hybrid DFT (HSE06) run on Ru2Al3 [I4/mmm], sheared by +3.38% between the [100] and [001] axes finished: DOS near EF (about ±0.2 eV) = 0.183 states/eV per atom, ΔE vs. the undeformed cell = 5.525 meV per atom, shear stress component = 4.045 GPa
GAM run on TiNbRu4Al2 [Pmm2] finished: DOS near EF (about ±0.2 eV) = 0.717 states/eV per atom
SOGGA11 run on InAl4N2As3 [R3m] finished: DOS near EF (about ±0.2 eV) = 0.086 states/eV per atom
v2-sregTM run on Rh2PdAl [P4/mmm] finished: DOS near EF (about ±0.2 eV) = 0.748 states/eV per atom, mean magnitude of the group velocity on the Fermi surface = 4.395 10⁵ m/s
hybrid DFT (HSE06) run on NbWAl [Imma] finished: DOS near EF (about ±0.2 eV) = 0.493 states/eV per atom
hybrid DFT (HSE06) run on L21 YPd2Sn, under an applied pressure of 7.5 GPa finished: DOS near EF (about ±0.2 eV) = 0.394 states/eV per atom, mean magnitude of the group velocity on the Fermi surface = 6.282 10⁵ m/s
hybrid DFT (HSE06) run on In3AlN3As [Cm], on the lattice of Ga3AlN3As finished: DOS near EF (about ±0.2 eV) = 0.050 states/eV per atom
DFT-LDA run on Au4AgIn [C2/m], +1.6% [001] uniaxial strain, lateral dimensions fixed finished: DOS near EF (about ±0.2 eV) = 0.307 states/eV per atom, ΔE vs. the undeformed cell = 2.935 meV per atom, uniaxial tensile stress (negative in compression) = 3.159 GPa